We ran harmonic transition-state theory on RPBE//rev-vdW-DF2 on the reaction Mo((CH3)3CN)2(N(CH3)2)2* → Mo((CH3)3CN)2(N(CH3)2)* + N(CH3)2* on Mo(110) precovered with 9.1 H per nm² (surface cell area 1.75 nm²) (remark: may be too fast, as any rise to the separated fragments isn't counted; the reactant is unbound in this method, so this means little) and found that its log10 of the forward rate constant in s⁻¹ (200 °C) is 6.5, its log10 of the forward rate constant in s⁻¹ (300 °C) is 7.7 and its log10 of the forward rate constant in s⁻¹ (400 °C) is 8.5.
We ran harmonic transition-state theory on rev-vdW-DF2 on O$_{3}$* dissociation to O$_{2}$* + O* on O/Ru(0001) with an initial coverage of 9.8 O atoms/nm² (surface cell area 1.02 nm²) (remark: this method missed its lab check on clean surfaces' barriers; an adsorbed state may be short-lived; it may split as it lands; no saddle was found on the path) and found that its log10 of the forward rate constant in s⁻¹ (200 °C) is 13.0, its log10 of the forward rate constant in s⁻¹ (300 °C) is 13.1 and its log10 of the forward rate constant in s⁻¹ (400 °C) is 13.1.